Compound & Symmetry & System & Functional & Result \\
\hline
TaVP2O10 & P4mm, tetragonal & - & MACE-MPA-0 (machine-learned potential) & modulus of rigidity (Hill average) 50.87 GPa; VRH-averaged elastic modulus E 126.8 GPa; highest phonon frequency at q = 0 for the cell used in the calculation 1089 cm-1; Poisson's ratio ν_H in the Hill approximation 0.246; v_L (polycrystal) 5.864 km s⁻¹; polycrystalline transverse sound velocity 3.402 km s⁻¹ \\
Hf6ZrN7 & C2/m, monoclinic & S_N (site 3 of 4), site fraction 1/21 & OFR2 & density of electronic states g(E) within roughly 0.4 eV on either side of the Fermi level 0.316 states/eV per atom \\
Ga3NPSb & C2, monoclinic & Se_Sb, site fraction 1/5 & r²SCAN & density of electronic states g(E) within roughly 0.4 eV on either side of the Fermi level 0.121 states/eV per atom \\
CaPb2O2Cl2 & C2/m, monoclinic & - & rVV10 & K_0 32 GPa \\
NaTl2CrCl6(11-20) surface & P-3m1, trigonal & film thickness 13.8 Å & vdW-DF & theoretical E_gap 1.82 eV \\
BaLa2Zn3(110) surface & P4/mmm, tetragonal & film thickness 8.0 Å & r²SCAN+SOC & theoretical E_gap 0.00 eV \\
Co2Mn3O8 & C2/m, monoclinic & neutral V_Mn (site 1 of 2), 26-atom host supercell & r²SCAN & total spin moment per cell 1 Bohr magnetons; maximum spin magnetic moment on a single atom 2.841 Bohr magnetons \\
Ca2Zn4AlGe3 & P-4m2, tetragonal & Cd_Zn (site 3 of 3), site fraction 1/16 & r²SCAN+SOC & density of electronic states g(E) within roughly 0.4 eV on either side of the Fermi level 0.177 states/eV per atom \\